First-principles data

* PtFeMnTi(1 1 0) surface (F-43m, No. 216), t$_{film}$ = 8.5 Å: optPBE-vdW (remark: doubtful) near-Fermi-level density of states (DOS, window half-width ≈ 0.2 eV) 0.835 states/eV per atom, spin polarization near E$_F$ -3.55 %, maximum atom-resolved spin moment 3.511 μ_B
* NiRuSrSi$_2$(1 0 0) surface (I-4m2, No. 119), t$_{film}$ = 8.0 Å: v2-sregTM near-Fermi-level density of states (DOS, window half-width ≈ 0.2 eV) 0.371 states/eV per atom
* PdIrSi$_2$(0 1 0) surface (Pmc2$_1$, No. 26), t$_{film}$ = 12.1 Å: r²SCAN+SOC near-Fermi-level density of states (DOS, window half-width ≈ 0.2 eV) 0.203 states/eV per atom
* Y6Sb5Se (C2/m), (010) surface, 12.8 Å film: DFT (PBEsol) near-Fermi-level density of states (DOS, window half-width ≈ 0.2 eV) 0.352 states/eV per atom
* SnAuSc, (10-10)-oriented slab, thickness ≈ 8 Å, indices referred to the ordered cell, Ag substituted for the outermost Au: r2SCAN meta-GGA near-Fermi-level density of states (DOS, window half-width ≈ 0.2 eV) 0.591 states/eV per atom
* CoNi3Cu2 (P4mm), (110) surface, 3.5 Å film: r2SCAN meta-GGA near-Fermi-level density of states (DOS, window half-width ≈ 0.2 eV) 0.920 states/eV per atom, maximum atom-resolved spin moment 2.080 μ_B
* ReCaBa$_2$O$_6$(1 0 0) surface (I4/m, No. 87), t$_{film}$ = 11.8 Å: optB88-vdW near-Fermi-level density of states (DOS, window half-width ≈ 0.2 eV) 0.553 states/eV per atom
* IrZrAs(1 0 0) surface (Imm2, No. 44), t$_{film}$ = 4.1 Å: r²SCAN+rVV10 near-Fermi-level density of states (DOS, window half-width ≈ 0.2 eV) 0.809 states/eV per atom
* NiIr$_2$La$_2$(1 0 0) surface (Immm, No. 71), t$_{film}$ = 6.4 Å: r2SCAN meta-GGA near-Fermi-level density of states (DOS, window half-width ≈ 0.2 eV) 0.987 states/eV per atom
* VK$_2$Br$_6$(1 1 1) surface (Fm-3m, No. 225), t$_{film}$ = 5.9 Å: r²SCAN+SOC (remark: doubtful: the run may have ended in a false, metastable or unconverged electronic or spin state) near-Fermi-level density of states (DOS, window half-width ≈ 0.2 eV) 0.529 states/eV per atom
* Al$_2$AgSrSi (Imm2, No. 44): HSE06 hybrid DFT near-Fermi-level density of states (DOS, window half-width ≈ 0.2 eV) 0.193 states/eV per atom
* HfCoGe (Pnma), (001) surface, 10.7 Å film: r2SCAN meta-GGA near-Fermi-level density of states (DOS, window half-width ≈ 0.2 eV) 0.849 states/eV per atom